When TaRhCuNi3 (R3m) is calculated with r2SCAN+rVV10, the density of states within about 0.4 eV of the Fermi level is 0.909 states/eV per atom.

We ran TM on ordered Cs<sub>2.5</sub>K<sub>0.5</sub>As (P-6m2) and found that its density of states within about 0.4 eV of the Fermi level is 0.582 states/eV per atom.

When ordered Hf<sub>0.5</sub>Ti<sub>0.5</sub>Pd<sub>3</sub> (P4/mmm) (1 + 1 superlattice) is calculated with r²SCAN, the density of states within about 0.4 eV of the Fermi level is 0.672 states/eV per atom.

We ran r²SCAN on Zn<sub>2</sub>Eu<sub>2</sub>SiGe (P-6m2) (1 + 1 superlattice) and found that its density of states within about 0.4 eV of the Fermi level is 2.120 states/eV per atom, its spin polarisation near the Fermi level is 95.62 % and its largest spin moment on one atom is 6.479 μB.

We ran GGA-PBEsol on A15 PdTi<sub>3</sub> and found that its density of states within about 0.4 eV of the Fermi level is 1.316 states/eV per atom.

When the Fe-Co-Pd-Pt compound Fe<sub>3</sub>CoPdPt (P2/m) (1 + 1 superlattice) is calculated with vdW-DF2, the density of states within about 0.4 eV of the Fermi level is 0.821 states/eV per atom, the spin polarisation near the Fermi level is -29.89 % and the largest spin moment on one atom is 2.717 μB.

When the Cu-Ni compound CuNi (P-6m2) (1 + 1 superlattice) is calculated with r²SCAN, the density of states within about 0.4 eV of the Fermi level is 1.023 states/eV per atom.

When the Lu-Nb-V-Co compound Lu<sub>2</sub>NbVCo<sub>8</sub> (P-4m2) (1 + 1 superlattice) is calculated with r²SCAN, the density of states within about 0.4 eV of the Fermi level is 1.024 states/eV per atom, the spin polarisation near the Fermi level is -19.84 % and the largest spin moment on one atom is 1.816 μB.

We ran MN15-L on the Li-Mg-Ir-Sn compound LiMgIr<sub>4</sub>Sn<sub>4</sub> (Pmm2) (1 + 1 superlattice) and found that its density of states within about 0.4 eV of the Fermi level is 0.385 states/eV per atom.

When Ti5Cr (P-62m) is calculated with GGA-PBEsol, the density of states within about 0.4 eV of the Fermi level is 1.423 states/eV per atom, the spin polarisation near the Fermi level is 12.45 % and the largest spin moment on one atom is 1.573 μB.

We ran optB88-vdW on Ga<sub>6</sub>Ba<sub>2</sub>SiGe (Amm2) (1 + 1 superlattice) (remark: doubtful) and found that its density of states within about 0.4 eV of the Fermi level is 0.259 states/eV per atom.

We ran r²SCAN on WNi2 (Cmcm) and found that its density of states within about 0.4 eV of the Fermi level is 0.662 states/eV per atom.

We ran TM on the V-Mo-Rh-Ga compound V<sub>3</sub>Mo<sub>3</sub>RhGa (R-3) (2 + 2 superlattice) and found that its density of states within about 0.4 eV of the Fermi level is 1.079 states/eV per atom.

We ran GGA-PBEsol on Zr3Ti3Sn2 (P-6m2) (1 + 1 superlattice) and found that its density of states within about 0.4 eV of the Fermi level is 1.132 states/eV per atom.

We ran HSE12 on NbIrSi (Pnma) and found that its density of states within about 0.4 eV of the Fermi level is 0.167 states/eV per atom.

We ran r2SCAN+D3(BJ)-ATM on MgAlY6C2 (P4/mmm) (1 + 1 superlattice) and found that its density of states within about 0.4 eV of the Fermi level is 0.629 states/eV per atom.

When CaAuBi (P63mc) is calculated with optB86b-vdW, the density of states within about 0.4 eV of the Fermi level is 0.263 states/eV per atom.

We ran PBEsol+SOC on the U-Ni-Sn compound UNi<sub>4</sub>Sn (F-43m) and found that its density of states within about 0.4 eV of the Fermi level is 1.480 states/eV per atom.

When A15 triniobium aluminide (Pm-3n) is calculated with OFR2, the density of states within about 0.4 eV of the Fermi level is 1.268 states/eV per atom.

When AlGa (Amm2) (1 + 1 superlattice) is calculated with HSE, the density of states within about 0.4 eV of the Fermi level is 0.323 states/eV per atom.

When the Hf-V-Mo compound Hf<sub>8</sub>VMo (P2<sub>1</sub>/m) (2 + 2 superlattice) is calculated with GGA-PBEsol, the density of states within about 0.4 eV of the Fermi level is 1.093 states/eV per atom, the spin polarisation near the Fermi level is -6.97 % and the largest spin moment on one atom is 1.165 μB.

When Ir<sub>2</sub>GaGe (iridium gallium germanide) (Pmc2<sub>1</sub>) (1 + 1 superlattice) is calculated with LAK, the density of states within about 0.4 eV of the Fermi level is 0.269 states/eV per atom.

We ran LDA (VWN) on Ni2B (I4/mcm) and found that its density of states within about 0.4 eV of the Fermi level is 0.644 states/eV per atom.

When BaSrAg4Al2 (C2/m) (2 + 2 superlattice) is calculated with mBEEF, the density of states within about 0.4 eV of the Fermi level is 0.532 states/eV per atom.

When Ba<sub>2</sub>ScBiN<sub>6</sub> (barium scandium bismuth nitride) (P4/mmm) (2 + 2 superlattice) is calculated with r2SCAN+SOC, the density of states within about 0.4 eV of the Fermi level is 1.008 states/eV per atom.

We ran r²SCAN on the Pd-Sn-Pb compound Pd<sub>6</sub>SnPb (R-3m) (2 + 2 superlattice) (remark: doubtful: the k-mesh, or the interpolation on it, may be too coarse) and found that its density of states within about 0.4 eV of the Fermi level is 0.418 states/eV per atom.

We ran HISS on PdNiCaGeSi (Pma2) (2 + 2 superlattice) and found that its density of states within about 0.4 eV of the Fermi level is 0.324 states/eV per atom.

We ran SOGGA on Fe<sub>4</sub>RbKSe<sub>4</sub> (iron rubidium potassium selenide) (P4/mmm) (1 + 1 superlattice) and found that its density of states within about 0.4 eV of the Fermi level is 0.638 states/eV per atom, its spin polarisation near the Fermi level is 15.98 % and its largest spin moment on one atom is 2.726 μB.

We ran r²SCAN on Ni2In3 (P-3m1) and found that its density of states within about 0.4 eV of the Fermi level is 0.324 states/eV per atom.

We ran SCAN+rVV10 on A15 Ta<sub>3</sub>Ge and found that its density of states within about 0.4 eV of the Fermi level is 0.915 states/eV per atom.

We ran SCAN on Ga<sub>4</sub>Pd<sub>2</sub>La<sub>2</sub>SiGe (Pmm2) (1 + 1 superlattice) and found that its density of states within about 0.4 eV of the Fermi level is 0.257 states/eV per atom.

When MnFeNi<sub>4</sub>Si<sub>2</sub> (manganese iron nickel silicide) (P4/mmm) is calculated with r²SCAN, the density of states within about 0.4 eV of the Fermi level is 0.571 states/eV per atom, the spin polarisation near the Fermi level is -36.10 % and the largest spin moment on one atom is 3.575 μB.